First-principles data

clean (100)-oriented TiN surface, Mo(CO)6 adsorbed on a full inhibitor layer of benzotriazole (bound by benzotriazole → C6H4N3* + ½ H2; 5.0 per nm²), A = 1.78 nm² per cell | optB88-vdW//r²SCAN+rVV10 (remark: not checked against measurements) | molecular E$_{ads}$, negative for exothermic adsorption: -0.50 eV
m-HfO$_2$($\bar{1}$11) with surface chlorine in both bridging (6.9 nm⁻²) and terminal (2.3 nm⁻²) positions, RuO4 adsorbed, A = 1.31 nm² per cell | rev-vdW-DF2//r²SCAN+rVV10 (remark: not checked against measurements; includes the strain of a crowded layer) | molecular E$_{ads}$, negative for exothermic adsorption: -0.28 eV